compound	space group	case	functional	remark	surface energy [J/m²]	observed
monoclinic RaPdTl (11-2)	C2/m	-	r²SCAN	-	0.48	-
tetragonal LiCoAs (001)	P4/nmm	spin-restricted	r2SCAN+rVV10	-	0.58	-
rhombohedral ThNF (0001)	R-3m	-	r²SCAN	-	0.43	-
BaCo2Ge2	I4/mmm	(001) surface, no spin	GGA-PBE	-	0.73	-
α-Ti (10-12)	-	-	r²SCAN	-	2.18	Ti (P63/mmc): mean surface energy 1.7 J/m²
tetragonal LuAu4 (211)	I4/m	-	r2SCAN+rVV10	-	1.65	-
Li4TeI2	P-3m1	(0001) surface	r2SCAN+rVV10	-	0.08	-
trigonal Cd2I3 (10-10)	P-3m1	-	r2SCAN+rVV10	-	0.24	-
LaH2	P63mc	(0001) surface, another cut	r2SCAN+rVV10	perhaps lowered by a distortion	0.72	-
monoclinic CuAuO3 (010)	Cc	-	r2SCAN+rVV10	-	1.46	-
monoclinic HfZr2 (31-3)	C2/m	-	r²SCAN	-	1.91	-
rhombohedral AcThN2 (10-17)	R-3m	-	GGA-PBE	-	0.90	-
tetragonal BaAg2Ge2 (101)	I4/mmm	-	r²SCAN	-	0.79	-
orthorhombic DyAcSi (001)	Pnma	-	r²SCAN	-	0.92	-
tetragonal HfNi2Si2 (114)	I4/mmm	spin-restricted	r²SCAN	-	2.11	-
tetragonal Mg10Pd9Au2 (114)	I4mm	-	r²SCAN	-	1.21	-
tetragonal Pr2MgNi2 (211)	P4/mbm	spin-restricted	r²SCAN	-	1.03	-
tetragonal AgAlGeSe4 (110)	I-4	-	r2SCAN+rVV10	-	0.58	-
D022 HfGa3 (101)	-	another termination	r²SCAN	-	1.48	-
hexagonal KAu5 (11-21)	P6/mmm	-	r²SCAN	-	0.76	-
hexagonal Tb3CuSnS7 (11-22)	P63	-	r²SCAN	may be polar	0.79	-
orthorhombic Ca2SmMg4Ge4 (011)	Immm	-	r²SCAN	-	0.66	-
monoclinic Sc2Zr3Te10 (001)	C2/m	-	GGA-PBE	-	0.04	-
ThNi	Cmcm	(010) surface, no spin	GGA-PBE	-	0.97	-
triclinic Ca3La8N9H2 (20-1)	P-1	-	r2SCAN+rVV10	-	0.83	-
tetragonal CaLa4N4H (310)	I4/m	-	r2SCAN+rVV10	-	0.89	-
monoclinic Rb2Cd2O3 (11-1)	P21/c	-	r2SCAN+rVV10	-	0.63	-
NaBiCl6	R-3	(01-12) surface	vdW-DF3-opt2	may be polar	0.15	-
monoclinic Ba2AuAl (100)	P21/m	-	r²SCAN	-	0.37	-
tetragonal CsCaNi4As4 (001)	P4/mmm	another termination, nonmagnetic calculation	GGA-PBE	-	0.42	-
monoclinic AcThB2C2 (011)	P2/m	-	r²SCAN	-	0.90	-
RhB	P63/mmc	(10-11) surface	GGA-PBE	-	1.86	-